Computed values

DFT (r2SCAN) gives Mg2AgGa (Fm-3m) a crystallographic density Dx of 5.14 g/cm³, a decomposition energy ΔEd (compound minus competing phases) of 41 meV atom⁻¹, a cohesive energy of 2.43 eV atom⁻¹ and a total DOS at the Fermi energy of 0.30 per eV per atom.
DFT (PBE) gives MgPt3H (Pm-3m) a crystallographic density Dx of 15.48 g/cm³, a decomposition energy ΔEd (compound minus competing phases) of 62 meV atom⁻¹, a cohesive energy of 4.48 eV atom⁻¹ and a total DOS at the Fermi energy of 0.69 per eV per atom.
r2SCAN+rVV10 gives monoclinic CsSc₂In₃Te₈ (#12) a crystallographic density Dx of 5.61 g/cm³, a decomposition energy ΔEd (compound minus competing phases) of 32 meV atom⁻¹ and a cohesive energy of 3.55 eV atom⁻¹.
r2SCAN+rVV10 predicts that orthorhombic Zn₂PCl (#26) has a crystallographic density Dx of 3.83 g/cm³, a decomposition energy ΔEd (compound minus competing phases) of 18 meV atom⁻¹ and a cohesive energy of 2.73 eV atom⁻¹.